Formula; Symmetry; System; Theory; Remark; Result
tetragonal TaTiN2; I41/amd; F at a vacancy trap on the N sublattice, F adjacent to 3 Ta, 3 Ti, 12 N; DFT (r2SCAN); the real crystal is probably full of vacancies, unlike this ideal one; "Bader charge on F -0.90 e; V_Bader(F) 10.3 Å³"
cubic CaF2; Fm-3m; La-for-Ca substitution next to a missing Ca atom (La_{Ca}–v_{Ca}), charge state -1; DFT (r2SCAN); -; "F Bader charge (one atom, 1.5 Å from the defect center) -0.81 e; F Bader charge (one atom, 1.6 Å from the defect center) -0.81 e; average net Bader charge of 4 fluorine atoms at a distance of 3.1 Å from the defect centre -0.83 e; average net Bader charge of 4 fluorine atoms at a distance of 3.2 Å from the defect centre -0.83 e; average net Bader charge of 2 fluorine atoms at a distance of 4.1 Å from the defect centre -0.84 e; average net Bader charge of 2 fluorine atoms at a distance of 4.3 Å from the defect centre -0.83 e"
GaN; -; F-for-N substitution next to an In-for-Ga substitution (F_{N}–In_{Ga}), charge 0, atom: F with 3 Ga at 1.93 to 2.27 Å and 1 N at 2.50 Å, part of the defect; DFT (r2SCAN); -; QTAIM atomic charge of F in the ground state -0.85 e
TiSi2(001) (Strukturbericht C54, clean surface); -; F atom (bonded to Si, and to Ti of the surface) of intact adsorbed SiF2, adsorbed at an areal density of 0.64/nm²; r²SCAN on r²SCAN+rVV10 geometries; "the thin slab distorts; the surface is metastable, as it has a lower form; a bond of the surface opens"; "Q_Bader of F (ground state) -0.86 e; Bader charge of F with the core hole (hole charge included) -0.11 e; adsorbate's uptake of Bader electrons in response to core ionisation (overstates the charge transfer) 0.85"